Simulation summary

Crystal  Case  Theory  Remark  Median energy of its other sites above the most stable [eV]
one additional C atom incorporated in an amorphous Ru70Ta30 matrix  mean of the per-cell values  r2SCAN on a learned potential's geometries  a learned potential made the glass; too high, as those sites weren't relaxed in DFT  1.21
one additional S atom incorporated in an amorphous TiN matrix  mean of the per-cell values  r2SCAN on a learned potential's geometries  a learned potential made the glass; too high, as those sites weren't relaxed in DFT  4.95